Computed values

Al₈Ni₄Mg in I4/mmm; r²SCAN; wavelength of the reflectance dip: 610 nm; R_min at the reflectivity dip: 51 %
GaZnRhSc in F4̄3m; r²SCAN; wavelength of the reflectance dip: 410 nm; R_min at the reflectivity dip: 35 %
AlZn₂Sc in Amm2; r²SCAN; wavelength of the reflectance dip: 600 nm; R_min at the reflectivity dip: 58 %
Pd₃Se₄ in Fd3̄m; r²SCAN; wavelength of the reflectance dip: 490 nm; R_min at the reflectivity dip: 48 %